Computed values

formula  space group  system  method  result
tetragonal Ba2MgZn4In3  P-4m2  -  r2SCAN  nearest neighbours (Zn–In) 2.76 Å; nearest neighbours (Mg–Zn) 2.81 Å; nearest neighbours (Ba–In) 3.59 Å
orthorhombic SrPdSn2  Cmcm  -  r2SCAN  reflectance (450 nm) 44 %; reflectance (550 nm) 44 %; reflectance (633 nm) 50 %; reflectance (650 nm) 51 %
tetragonal Nb2MnSi2  P4/mbm  -  r2SCAN  net magnetic moment 0.00 μB/atom
triclinic CH8N4O4S  P-1  -  r2SCAN+rVV10 shifted to the HSE06 gap  refractive index at long wavelengths 1.60; electronic permittivity 2.57; refractive index at 589 nm 1.62; birefringence at long wavelengths 0.122; birefringence at 589 nm 0.129; Abbe number 63
monoclinic KLa2RuO6  P21/c  -  r2SCAN  net magnetic moment 0.00 μB/atom
monoclinic CdBr2·2H2O  C2/m  -  r2SCAN+rVV10  electron density of states mass 0.34 m_e; effective density of conduction states at 300 K 4.9e+18 per cm³; distance to the next conduction band 2.60 eV; hole mass 1.3 m_e; hole density of states mass 5.1 m_e; effective density of valence states at 300 K 2.9e+20 per cm³
Ir4Ag2B3  Amm2  -  r2SCAN  resistivity times mean free path along worst axis 42.5 ×10⁻¹⁶ Ω m²
LaSc2NiIr2Sn3  Amm2  193Ir Mössbauer spectrum  r2SCAN  isomer shift against Ir metal (Ir) 0.80 mm/s
monoclinic Ag2SnF6  P21/c  -  r2SCAN  elastic constant (C46) 0.2 GPa
Hf2Co6B  P4/mmm  -  r2SCAN  states at Fermi level with spin-orbit coupling 0.33 per eV per atom; cohesive energy with spin-orbit coupling 5.35 eV/atom
orthorhombic RbBa2RuO5  Immm  -  r2SCAN  volume 17.1 Å³/atom
tetragonal Ce4Y2O11  P-4m2  -  r2SCAN  calculated band gap 2.16 eV
triclinic C10H14F6N2O4V2  P-1  -  r2SCAN+rVV10  mean Bader charge (N) -1.37 e; mean Bader charge (H) 0.36 e; mean Bader charge (V) 2.21 e; mean Bader charge (C) 0.21 e; mean Bader charge (O) -1.08 e; mean Bader charge (F) -0.76 e
C13H8CuN7S  P21/m  -  r2SCAN+rVV10  electrons per atom (filled shells, H 1s) 0.6; band centre from the valence band top (filled shells, H 1s) -7.00 eV; electrons per atom (filled shells, S 3p) 4.4; band centre from the valence band top (filled shells, S 3p) -3.44 eV
tetragonal CsTl(SeH)2  I4/m  -  r2SCAN+rVV10 shifted to the HSE06 gap  refractive index at long wavelengths 2.29; electronic permittivity 5.24; refractive index at 589 nm 2.47; birefringence at long wavelengths 0.088; birefringence at 589 nm 0.097; onset of direct absorption at 1 per μm 2.84 eV
monoclinic Ta2Ni3Pd4  C2/m  -  r2SCAN  states at Fermi level with spin-orbit coupling 0.56 per eV per atom